r2SCAN with the gap of HSE06, with independent particles gives Mn₃TeO₆ (space group #148) (gap: HSE06, wavelength: 232, period: 94, width: 28, height: 140) a film's refractive index n at 232 nm of 2.28 and a film's extinction coefficient k at 232 nm of 0.35.